We ran SG4 on Zn-site Al (next to 4 Te) in Hg2Zn2STe3 (Cm) (1 in 8) (remark: doubtful: it includes the strain energy of another functional's geometry) and found that its energy of substitution is 0.58 eV. We ran r2SCAN meta-GGA on Ag-site Cu in intermetallic RhCo3PtAg (Cm) (1 in 6) and found that its energy of substitution is -0.61 eV.